First-principles data

Formula & Case & Theory & Remark & Quadrupole coupling C_Q of ⁷¹Ga [MHz] & Field-gradient asymmetry η \\
\hline
amorphous InGaZnO4 & Ga atom (neighbours O at 1.80, 1.86 and 1.98 Å; H at 1.55 Å; nearest metal Zn at 2.77 Å; 1.55 Å from the defect) at an O vacancy holding one H (charge -1; as H on metal; the missing O was bonded to 2 Ga and 1 Zn; nearest metals Ga at 1.6 Å, Zn at 1.6 Å, Ga at 1.9 Å, Zn at 3.6 Å and Ga at 3.8 Å) & HSE06 on r2SCAN geometries & such values missed their lab check; a learned potential made the glass; metals trap two of the electrons, and in HSE06 such forms are almost never as stable as charge +1; includes a lasting rearrangement of the glass; the sign means little, as η is near 1 & 29.7 & 0.90 \\